DFT results

Task: estimate the rev-vdW-DF2 result for the band of the bend of CH bonded to two C and Hf (mixed with the C-C stretch of CH bonded to two C and Hf; the 2nd highest in wavenumber of 5 such; 2 modes per cell) at the reacting site before the step O-H* + O-Hf(C5H5)(NMe2)2* → (O)2Hf(C5H5)(NMe2)* + HNMe2 (earlier: HfCp(NMe2)3 binds at O-H and loses NMe2 as HNMe2) on amorphous SiO2 with 4.1 OH/nm² (lateral cell size 1.5 nm²) (remark: such values missed their lab check in r2SCAN+rVV10; one small patch, and a learned potential made the glass).
Answer: harmonic vibrational frequency (intensity-weighted average) 1055 1/cm

Q: What does r2SCAN give for interstitial C in diamond cubic Si [Fd-3m] (charge -1, Cs symmetry, local vibrational mode: the highest of 2)?
A: The harmonic wavenumber is 994 1/cm, the harmonic wavenumber for a supercell of 64 lattice sites with single-k-point sampling is 1012 1/cm and the harmonic vibrational wavenumber after ¹²C → ¹³C isotopic substitution of the defect's C is 962 1/cm.

Q: What does r2SCAN+rVV10 give for the band of the bend of NH bonded to two Si (the highest in wavenumber of 3 such; one mode per cell) at the reacting site after the step N-H* + SiMe2(NMe2)2 → N-SiMe2(NMe2)* + HNMe2 on β-Si3N4(0001) with NH2 and NH coverages of 6.0 and 6.0 nm⁻² (lateral cell size 1.5 nm²) (remark: such values missed their lab check in r2SCAN+rVV10; the product may have lower forms)?
A: The harmonic wavenumber is 1258 1/cm.

Task: estimate the rev-vdW-DF2 result for the band of the O-H stretch of weakly hydrogen-bonded OH bonded to two Hf (2 modes per cell) at the reacting site after the step O-H* + HfCl4 → O-HfCl3* + HCl on hydroxylated monoclinic HfO2(001) slab carrying 7.6 bridging OH groups per square nanometer (lateral cell size 1.1 nm²) (remark: such values missed their lab check in r2SCAN+rVV10; the product may have lower forms).
Answer: harmonic vibrational frequency (intensity-weighted average) 3612 1/cm